| Formula | Case | Functional | Remark | Result |
|---|---|---|---|---|
| pristine platinum (111) surface | one impact of a neutral 6.8 eV Xe atom, incident at 45° from the normal, on a line that passes 0.70 Å from Pt at the top and 1.57 Å from Pt at the top, slab at 0 K, depths below the host's highest atom, negative above it | r2SCAN molecular dynamics | one trajectory, not a mean | instantaneous projectile kinetic energy (t = 129.4 fs) 2.55 eV; instantaneous projectile kinetic energy (t = 141.4 fs) 2.17 eV; instantaneous projectile kinetic energy (t = 201 fs) 3.38 eV; instantaneous projectile kinetic energy (t = 230.1 fs) 3.42 eV; instantaneous projectile kinetic energy (t = 259.1 fs) 3.40 eV; instantaneous projectile kinetic energy (t = 317.6 fs) 3.33 eV |
| (0001) facet of a graphite crystal | one impact of a neutral 36 eV Ar atom, incident along the normal, on a line that passes 0.70 Å from C at the top and 0.72 Å from C at the top, slab at 0 K, depths below the host's highest atom, negative above it | r2SCAN molecular dynamics | one trajectory, not a mean | instantaneous projectile kinetic energy (t = 1 fs) 36.02 eV; instantaneous projectile kinetic energy (t = 5.9 fs) 35.67 eV; instantaneous projectile kinetic energy (t = 10.9 fs) 32.89 eV; instantaneous projectile kinetic energy (t = 16.4 fs) 21.83 eV; instantaneous projectile kinetic energy (t = 19 fs) 14.79 eV; instantaneous projectile kinetic energy (t = 25.4 fs) 3.74 eV |
| pristine tungsten (100) surface | one impact of a neutral 15 eV He atom, incident along the normal, on a line that passes 1.18 Å from W at the top and 1.79 Å from W at the top, slab at 0 K, depths below the host's highest atom, negative above it | r2SCAN molecular dynamics | one trajectory, not a mean | instantaneous projectile kinetic energy (t = 0.5 fs) 14.95 eV; instantaneous projectile kinetic energy (t = 2.9 fs) 14.82 eV; instantaneous projectile kinetic energy (t = 5.3 fs) 14.49 eV; instantaneous projectile kinetic energy (t = 7.8 fs) 13.54 eV; instantaneous projectile kinetic energy (t = 10.5 fs) 9.57 eV; instantaneous projectile kinetic energy (t = 11.1 fs) 8.63 eV |
| pristine ruthenium (0001) surface | one impact of a neutral 35 eV Ar atom, incident along the normal, aimed at a point 0.1 Å from the middle of the widest gap between the top atoms, on a line that passes 1.46 Å from Ru at the top and 1.58 Å from Ru at the top, slab at 0 K, depths below the host's highest atom, negative above it | r2SCAN molecular dynamics | one trajectory, not a mean | instantaneous projectile kinetic energy (t = 41 fs) 1.75 eV; instantaneous projectile kinetic energy (t = 107.2 fs) 1.57 eV; instantaneous projectile kinetic energy (t = 129.7 fs) 1.96 eV; instantaneous projectile kinetic energy (t = 150.2 fs) 2.21 eV; instantaneous projectile kinetic energy (t = 189.5 fs) 2.29 eV |
| clean Si(100) (p(2×2), buckled dimers) | one impact of a neutral 50 eV Ar atom, incident at 75° from the normal, on a line that passes 1.56 Å from Si at the top and 1.55 Å from Si 0.7 Å below the top, slab at 0 K, depths below the host's highest atom, negative above it | r2SCAN molecular dynamics | one trajectory, not a mean | instantaneous projectile kinetic energy (t = 132.9 fs) 43.87 eV |
| SiO2 (amorphous, 1.4 free OH/nm²) | one impact of a neutral 15 eV Ar atom, incident along the normal, aimed at a point 0.1 Å from the middle of the widest gap between the top atoms, on a line that passes 0.78 Å from O 3.4 Å below the top and 1.48 Å from Si 3.7 Å below the top, slab at 0 K, at the moment of the greatest force on the projectile | r2SCAN molecular dynamics | the total energy wasn't well conserved; one trajectory, not a mean; a learned potential made the glass | kinetic energy of the projectile 7.70 eV |
| pristine molybdenum (110) surface | one impact of a neutral 15 eV Ar atom, incident along the normal, on a line that passes 0.87 Å from Mo at the top and 0.84 Å from Mo 2.1 Å below the top, slab at 0 K, depths below the host's highest atom, negative above it | r2SCAN molecular dynamics | one trajectory, not a mean | instantaneous projectile kinetic energy (t = 1.3 fs) 15.03 eV; instantaneous projectile kinetic energy (t = 8.9 fs) 15.01 eV; instantaneous projectile kinetic energy (t = 16.6 fs) 14.81 eV; instantaneous projectile kinetic energy (t = 24.3 fs) 13.84 eV; instantaneous projectile kinetic energy (t = 32.9 fs) 7.69 eV; instantaneous projectile kinetic energy (t = 37 fs) 3.50 eV |
| fluorinated m-HfO2(-111) slab with F coverage of 18.3 nm⁻² | one impact of a neutral 50 eV Ar atom, incident along the normal, on a line that passes 1.14 Å from F 1.0 Å above the top and 1.30 Å from Hf 0.5 Å below the top, slab at 0 K, depths below the host's highest atom, negative above it | r2SCAN molecular dynamics | one trajectory, not a mean | instantaneous projectile kinetic energy (t = 27.4 fs) 19.49 eV; instantaneous projectile kinetic energy (t = 28.3 fs) 18.19 eV; instantaneous projectile kinetic energy (t = 45.5 fs) 4.03 eV; instantaneous projectile kinetic energy (t = 114.2 fs) 0.72 eV; instantaneous projectile kinetic energy (t = 239.1 fs) 0.13 eV; instantaneous projectile kinetic energy (t = 323.1 fs) 0.14 eV |